First-principles data

We ran PBEsol+D3(BJ) on monoclinic Ge4SnSiN8 (Pm) (remark: doubtful: it includes the strain energy of another functional's geometry) and found that its mixing energy relative to Ge2SiN4 and Ge2SnN4 in the Pm structure is 26.39 meV/atom.